Simulation summary

| Crystal | Case | Method | Remark | C_Q (e²qQ/h) of ⁶⁷Zn [MHz] |
|---|---|---|---|---|
| amorphous form of InGaZnO4 | Zn atom (bonded to 6 O; 3.81 Å from the defect) at an O vacancy (charge 0; the missing O was bonded to 2 Ga and 1 Zn; nearest metals Ga at 1.1 Å, Zn at 2.1 Å, Ga at 2.8 Å, Ga at 3.0 Å and Ga at 3.2 Å) | LAK on r²SCAN geometries | such values missed their lab check; a learned potential made the glass | 9.8 |